Computed values

Pt3TiSi4 (space group Pm, No. 6), point defect Ge_Si (site 2 of 4), site fraction 1/16 / PBE / N(E) within ~0.4 eV of EF: 0.505 states/eV per atom